Calculated properties

crystal & space group & system & functional & remark & result \\
\hline
Si & Ia-3 & +3% biaxial strain in the (001) plane & PET-MAD-S 1.6 (machine-learned potential) & - & elastic strain energy 19.25 meV/atom; average of the two in-plane principal stresses (tension taken as positive) 5.373 GPa \\
GaAl$_{2}$N$_{3}$ & P3m1 & -3% biaxial (0001) strain at constant perpendicular cell length & PET-MAD-S 1.6+D3(BJ) (machine-learned potential) & - & elastic strain energy 32.07 meV/atom; average of the two in-plane principal stresses (tension taken as positive) -17.27 GPa \\
Pt$_{2}$Ru$_{2}$GeSi$_{3}$ & Pm & -3% equibiaxial strain in (001) & PET-OMAD-S (machine-learned potential) & - & elastic strain energy 27.65 meV/atom; average of the two in-plane principal stresses (tension taken as positive) -10.88 GPa \\
calcium hexaboride (CaB$_{6}$) & Pm$\bar{3}$m & -2.25% axial strain along [001] at fixed cross-section & DFT-r2SCAN & - & elastic strain energy 7.485 meV/atom; uniaxial stress (tension positive) -10.56 GPa \\
YScSi$_{2}$O$_{7}$ & C2 & +1.8% shear deformation between [010] and [100] & DFT-PBEsol & - & elastic strain energy 0.732 meV/atom; τ 1.046 GPa \\
Si$_{2}$GeO$_{6}$ & C222 & -2% equibiaxial strain in (001) & PET-OMAD-S (machine-learned potential) & - & elastic strain energy 4.025 meV/atom; average of the two in-plane principal stresses (tension taken as positive) -2.205 GPa \\
ScInN2 & C2/m & +2% biaxial strain in the (001) plane & PET-MAD-S 1.6+D3(BJ) (machine-learned potential) & - & elastic strain energy 10.30 meV/atom; average of the two in-plane principal stresses (tension taken as positive) 6.646 GPa \\
ordered AlSb$_{0.25}$P$_{0.75}$ & P$\bar{4}$3m & +2% strain applied along the [001] axis & MACE-MPA-0+D3(BJ) (machine-learned potential) & - & elastic strain energy 1.897 meV/atom; uniaxial stress (tension positive) 1.433 GPa \\
MgInAlO$_{4}$ & Imma & -2.25% equibiaxial strain in (001) & MACE-MPA-0 (machine-learned potential) & - & elastic strain energy 8.021 meV/atom; average of the two in-plane principal stresses (tension taken as positive) -5.070 GPa \\
SnPbGe$_{2}$ & Pmn2$_{1}$ & -3% equibiaxial strain in (001) & PET-OMat-S (machine-learned potential) & - & elastic strain energy 10.95 meV/atom; average of the two in-plane principal stresses (tension taken as positive) -1.907 GPa \\
ZrTaW$_{2}$Si$_{8}$ & C222 & -1% strain applied along the [100] axis & DFT-r2SCAN & doubtful: it includes the strain energy of another functional's geometry & elastic strain energy 2.830 meV/atom \\
NbSeI$_{2}$ & - & free-standing 2D crystal, -1.2% in-plane biaxial strain & DFT-PBEsol & - & elastic strain energy 2.885 meV/atom; average in-plane stress (tensile positive) -0.752 N/m \\